CuCl (Fm-3m) by scattering in proportion to the density of states in r2SCAN with spin-orbit coupling → Seebeck coefficient with 10²¹ holes per cm³ at 600 K, with scattering in proportion to the density of states 231 μV/K
RbK2P (rubidium potassium phosphide) (Fm-3m, no. 225), temperature: 600, doping: 21 by scattering in proportion to the density of states in r2SCAN with spin-orbit coupling → Seebeck coefficient with 10²¹ holes per cm³ at 600 K, with scattering in proportion to the density of states 208 μV/K